## NbCoRu2 (Amm2, orthorhombic)
r²SCAN results
average volume per atom: 13.9 A^3/atom